{"formula": "monoclinic HfO2", "case": "Si–Si complex (Si_Hf–Si_Hf), spin state with total moment 0 μB for defect charge 0 and 1 μB for defect charge -1", "xc": "r2SCAN", "remark": "one charge is never the lowest (negative U); one vibration describes it poorly; the host also self-traps holes; from an extrapolated curve; such barriers missed their lab check, and real ones can be far lower", "Marcus capture barrier (hole capture at charge -1) [eV]": 0.36}
{"formula": "α-cristobalite SiO2(101) with a surface NH2 density of 4.9 nm⁻²", "case": "band of the N-H stretch of weakly hydrogen-bonded NH2 bonded to Hf and Si (the higher in wavenumber of 2 such; one mode per cell) at the reacting site after the step N-H* + Hf(NEtMe)4 → N-Hf(NEtMe)3* + HNEtMe, 1.6 nm² per periodic cell", "xc": "r²SCAN+rVV10", "remark": "one of several forms of this termination; the product may have lower forms", "mean length of the stretching bonds [Å]": 1.021, "Cartesian force constant between the bond's two atoms (along the bond) [eV/Å²]": 38.5, "hydrogen-bond length from H to N [Å]": 2.41}